| formula | space group | functional | remark | result |
|---|---|---|---|---|
| CuGdBaTe₃ | Cmcm, #63 | r2SCAN+rVV10 | - | bandgap pressure coefficient αP -48.7 meV/GPa; theoretical hydrostatic deformation potential of the gap (dE_g/dlnV) 1.99 eV; theoretical aV (lowest direct gap) 0.81 eV; d ln μ/d ln V of the magnetic moment μ 0.01; bulk modulus of elasticity 40.8 GPa |
| Au₃IrNb₁₂ | Pmmm, #47 | r²SCAN | - | mass per unit volume 11.2 g cm⁻³ |
| PtCoMo₃N | P2₁3, #198 | r2SCAN + spin-orbit coupling | - | total spin magnetisation (μ₀M_spin) 0.23 T |
| perovskite PdRbF₃ | - | r²SCAN | - | rubidium 4p occupation number per atom 6.0; mean energy of the filled rubidium 4p states measured from the valence band edge -9.08 eV; palladium 4d occupation number per atom 8.3; mean energy of the filled palladium 4d states measured from the valence band edge -1.56 eV; fluorine 2p occupation number per atom 5.7; mean energy of the filled fluorine 2p states measured from the valence band edge -3.76 eV |
| PdCo₃Hf₈ | C222, #21 | r²SCAN | - | average volume of hafnium atoms by Bader partitioning 17.7 Å^3; average volume of cobalt atoms by Bader partitioning 19.1 Å^3; average volume of palladium atoms by Bader partitioning 22.5 Å^3 |
| Sc₅Se₂ | C2/c, #15 | r²SCAN | metallic, and in good metals electrons carry most of the heat | electronic part of the thermal conductivity at room temperature derived from the electrical resistivity via the W–F law 2.7 W/m-K; bulk-to-shear modulus ratio 2.68; compressional wave velocity 5.02 km s⁻¹; shear sound velocity 2.51 km s⁻¹; average sound speed v_avg 2.81 km s⁻¹; characteristic Debye temperature Θ 299 K; minimum phonon thermal conductivity 0.71 W/m-K |
| CrZrP | Pnma, #62 | r²SCAN | - | main component Vzz of the EFG tensor at Zr 2.40 ×10²¹ V/m²; EFG asymmetry parameter η at the Zr site 0.88; unsigned quadrupole coupling constant (QCC) of Zr 10.2 MHz; frequency of the uppermost Zr NQR line 2.76 MHz; main component Vzz of the EFG tensor at Cr 1.39 ×10²¹ V/m²; EFG asymmetry parameter η at the Cr site 0.96 |
| In₂AuAgPd₂Zr₂ | P4̄m2, #115 | r²SCAN | - | ratio of absorption cross-section to particle volume for a small sphere suspended in water at wavelengths of 400 to 700 nm 15 μm²/μm³; ratio of absorption cross-section to particle volume for a small sphere suspended in water at wavelengths of 700 to 1350 nm 6.5 μm²/μm³ |
| Ga₂Y₃Si₂ | C2/m, #12 | r²SCAN | - | average volume per atom 22 Å3/atom |
| In₅Mg | P4/mmm, #123 | r²SCAN | - | average volume per atom 25 Å3/atom |
| C₁₈H₁₄BrN₃O₂ | P1̄, #2 | HSE | - | theoretical bandgap energy 2.3 eV |
| Ru₂CoMgC | P4/mmm, #123 | r²SCAN | - | imaginary part of the interband dielectric function at 3 eV 14; imaginary part of the interband dielectric function at 5 eV 8.6 |